DFT results

1. an O vacancy near the interface of amorphous HfO2 on monolayer WS2, 4.2 Å into the amorphous HfO2 from interface 1, at a site bonded to 3 Hf: TASK (remark: one site in one model; shallow levels aren't counted; a lower structure may be missing) stable charge across the gap of monolayer WS2 2 e